compound & system & method & longest Ir-C bond length within the adsorbate [Å] \\
\hline
Ir(acac)(CO)$_2$ adsorbed on Ir(211) precovered with 2.2 B per nm² & 1.82 nm² cell, acac: acetylacetonate & rev-vdW-DF2 & 2.12 \\